Calculated properties

Within r²SCAN, MnFe2B3 (P21/c) is found to have a volume of 8 Å³/atom. Fe3O2Br5 (Imm2) was studied in PBE+U, where its ρ equals 3.07 g/cc. Within r²SCAN, CaSi(BO3)2 (R-3) is found to have a computed E_g (direct) of 6.86 eV. Within r²SCAN, Cu5Sn2S7 (C2) is found to have a magnetization M of 0.0 μB per atom. Ba8RuSi (P4/nmm) was studied in r²SCAN, where its magnetization M equals 0.0 μB per atom. La2Mn2O7 (Cmc21) was studied in r²SCAN, where its volume equals 12 Å³/atom. Cs2BaHgCl6 (Fm-3m) was studied in r2SCAN+rVV10, where its volume equals 35 Å³/atom. Within r2SCAN with independent particles and HSE06's gap, where absorption reaches 1 per μm, ZrSnCl6 (P-31c) (gap: HSE06, wavelength: 589, thickness: 500) (remark: by direct transitions alone, 0.03 eV above the indirect gap) is found to have an optical absorption edge taken at α = 1 μm⁻¹ of 3.70 eV. Ba2Sb (I4/mmm) was studied in r2SCAN+rVV10, where its magnetization M equals 0.0 μB per atom. titanium monoarsenide (P63/mmc) was studied in the RPA on formation and cohesion (on PBEsol's orbitals) (remark: from hcp Ti and grey As), where its random-phase-approximation (RPA) formation energy equals -0.98 eV atom⁻¹. TlPrHgTe3 (Cmcm) was studied in r2SCAN+rVV10, where its E_f equals -0.9 eV atom⁻¹. CaIn2As2 (R-3m) was studied in r2SCAN+rVV10, where its volume equals 27 Å³/atom.